compound; symmetry; method; ion-clamped dielectric constant (r²SCAN)
Ti2Pb2Rb2O7; No. 164; r2SCAN; 3.62
Sc2CdSeS3; No. 166; r2SCAN; 6.81
HgAl2SiO6; C2; r2SCAN; 3.56
Zn6O5F2; No. 119; r2SCAN; 3.81
W2LuTlO8; No. 15; r2SCAN; 4.84
AlBeNd3S7; No. 173; r2SCAN; 5.97
As15Te2S16Br15; No. 1; r2SCAN; 7.37
Cd3HgTeSe3; No. 160; r2SCAN; 8.21
ordered In0.5Al0.5Cl2; No. 14; r2SCAN; 3.01
Zn3Se2S; No. 36; r2SCAN; 5.99
Li6Ca3MgP2N8; Pm; r2SCAN; 4.57
CdK4As2; No. 166; r2SCAN; 4.74